r²SCAN gives Mg substituting for Mn in CrMnAs (P4/nmm) (1 in 8) a density of states N(E) averaged over approximately EF ± 0.4 eV of 0.610 states/eV per atom, a spin polarization P close to the Fermi level of 0.09 %, a net spin magnetic moment per cell of 4.905 Bohr magnetons and a max. atomic spin moment ms of 3.574 Bohr magnetons. r²SCAN predicts that a Nb-on-vanadium substitution (Nb_V) in AsNV2 (P63/mmc) (sublattice concentration 1/16) has a density of states N(E) averaged over approximately EF ± 0.4 eV of 0.761 states/eV per atom. HSE06 gives neutral antisite Sn on the Bi sublattice (Sn_Bi) in intermetallic La3Sn4Bi (I4/mcm) (32-atom simulation cell) a density of states N(E) averaged over approximately EF ± 0.4 eV of 0.456 states/eV per atom. PET-MAD-S 1.6 (machine-learned potential) predicts that the (100) surface of titanium molybdenum nitride (TiMoN) (P4/nmm) (thickness t = 6.1 Å) has an E_surf of 3.18 J/m^2.